Calculations on monoclinic Bi5SbTe4S5 [Cm, no. 8] with MACE-MPA-0+D3(BJ) (machine-learned potential) yield a Voigt–Reuss–Hill shear modulus of 15.15 GPa, an E_Hill of 39.64 GPa, a highest Γ-point phonon frequency of the simulation cell of 247.1 cm⁻¹, a mixing energy relative to Bi5SbTe9 and Bi5SbS9 in the Cm structure of 24.51 meV per atom, a Poisson's ratio (Voigt–Reuss–Hill average) of 0.308 and a polycrystalline longitudinal sound velocity of 2.807 km s⁻¹.
Calculations on Fr2SnI4 [I4/mmm] with r²SCAN+rVV10 yield an average electron effective mass of 0.18 m_0.
Calculations on Ta incorporated on the Ti sublattice in rhombohedral Al5NiTi [R3m, no. 160] (site fraction 1/4) with r²SCAN yield a DOS within ~0.4 eV of EF of 0.469 states/eV per atom.
With r²SCAN, we obtain for MgScZr [P4/nmm] a calculated bandgap of 0.00 eV.
With GGA-PBEsol, we obtain for Fe3RhCo2 [P4/mmm] a calculated bandgap of 0.00 eV.
Calculations on Fe incorporated on the Sn sublattice in tetragonal Sn2Ru [I4/mcm, no. 140] (site fraction 1/16) with r²SCAN yield a length of lattice vector a of 6.343 Å, a unit-cell edge length c of 5.773 Å, an average nearest-neighbor distance at the 15-coordinate dopant site of 3.200 Å and a relative variation of the volume per atom of -1.149 %.
With sX-LDA, we obtain for monoclinic IrSrBa2O6 [C2/m, no. 12] a net spin moment of 0.30 Bohr magnetons per atom.
With r²SCAN, we obtain for P incorporated on the B sublattice in orthorhombic PtNbB [Cmcm, no. 63] (site fraction 1/10) a ΔE_sub of 0.86 eV.
Calculations on Cd incorporated on the Ag sublattice in cubic SnAg3 [Pm-3m, no. 221] (site fraction 1/24) with HSE yield a ΔE_sub of -0.06 eV.
With GGA-PBEsol, we obtain for tetragonal Al3NiPt4Y2 [P-4m2, no. 115] a DOS within ~0.4 eV of EF of 0.566 states/eV per atom.
Calculations on neutral interstitial Ga in orthorhombic GaIn3TeSe3 [Pmn2_1, no. 31] (32-atom host supercell, chemical potentials taken from the elemental phases) with PET-OMat-S+D3(BJ) (machine-learned potential) yield an E_f of 0.60 eV.
Calculations on Ag7Cu2 [C2/m] with r²SCAN+SOC (remark: doubtful) yield a DOS within ~0.4 eV of EF of 0.250 states/eV per atom.
With optB88-vdW, we obtain for a neutral Ar interstitial in rhombohedral Ru2La3 [R-3c, no. 167] (supercell of 30 atoms) (remark: doubtful: the cells may differ in a second way, such as a distortion that only some of them made, so their differences needn't come from the stated change) a DOS within ~0.4 eV of EF of 0.617 states/eV per atom.
With r²SCAN, we obtain for a neutral Ga vacancy (site 1 of 2) in rhombohedral GaIn2P3 [R3, no. 146] (supercell of 24 atoms) (remark: doubtful: the moment doesn't fit the electron count, so bands are partly filled on this k-mesh) a net spin magnetic moment per cell of 1.52 Bohr magnetons and a maximum local spin moment of 0.252 Bohr magnetons.
With DFT-LDA, we obtain for Pd incorporated on the Au sublattice (10-fold site) in tetragonal SnCu2Au2 [I4mm, no. 107] (site fraction 1/10) a DOS within ~0.4 eV of EF of 0.324 states/eV per atom.
With PBEsol+DMFT, we obtain for Hf incorporated on the W sublattice in chi-Co3W (site fraction 1/6) a long-time d-shell moment in the paramagnet (maximum over sites) of 0.228 Bohr magnetons and a maximum equal-time d-shell moment of 1.457 Bohr magnetons.